Computed values

Formula  Space group  System  Functional  Surface energy γ [J m-2]
AgInSnSe4  I-4, No. 82  (101) slab  r²SCAN+rVV10  0.5
sodium sulphite  P-3, No. 147  (0001) slab  r²SCAN+rVV10  0.5